Simulation summary

Formula	Symmetry	System	Theory	Remark	Result
CdBeSi2P4	I-4	Be_Si center, Wyck. 2b, frac. coords. 0 0 0.5	r²SCAN with HSE06 band edges	further charges may be stable	transition level above valence band (0/-1) 0.25 eV; transition level below conduction band (0/-1) 1.81 eV; transition level above valence band (-1/-2) 0.59 eV; transition level below conduction band (-1/-2) 1.46 eV
Zn2TeSe	Cm	Te_i center	hybrid DFT (HSE06)	further charges may be stable	transition level above valence band (+2/0) 0.46 eV; transition level below conduction band (+2/0) 1.64 eV
Cd4TeSe3	Pmm2	interstitial H	hybrid DFT (HSE06)	-	transition level above valence band (+1/0) 1.27 eV; transition level below conduction band (+1/0) 0.01 eV
SnTiO3	P21/m	Cl_O center, 2e (0.81, 0.25, 0.33)	r²SCAN+rVV10 with HSE06 band edges	-	transition level above valence band (+1/0) 1.99 eV; transition level below conduction band (+1/0) 1.10 eV; transition level above valence band (0/-1) 2.60 eV; transition level below conduction band (0/-1) 0.49 eV
alphaII-vanadium oxyphosphate	-	vanadium interstitial	r²SCAN+rVV10 with HSE06 band edges	further charges may be stable	transition level above valence band (+2/+1) 1.73 eV; transition level below conduction band (+2/+1) 1.38 eV
In2Te2Se	Cc	Se_In center, 4a site at (0.05, 0.26, 0.51)	r²SCAN+rVV10 with HSE06 band edges	-	transition level above valence band (+2/+1) 0.01 eV; transition level below conduction band (+2/+1) 1.68 eV; transition level above valence band (0/-1) 0.71 eV; transition level below conduction band (0/-1) 0.98 eV
Ga2InN3	Cmc21	V_N center, 4a site at (0, 0.19, 0.59)	DD-RSH-CAM	further charges may be stable	transition level above valence band (+3/+1) 0.57 eV; transition level below conduction band (+3/+1) 1.86 eV; transition level above valence band (+1/0) 2.41 eV; transition level below conduction band (+1/0) 0.02 eV
NaPbB5O9	P21/c	B vacancy, site 4e at 0.41 0.56 0.13	hybrid DFT (HSE06)	-	transition level above valence band (+2/+1) 0.22 eV; transition level below conduction band (+2/+1) 5.72 eV; transition level above valence band (+1/0) 2.16 eV; transition level below conduction band (+1/0) 3.79 eV; transition level above valence band (0/-1) 2.24 eV; transition level below conduction band (0/-1) 3.71 eV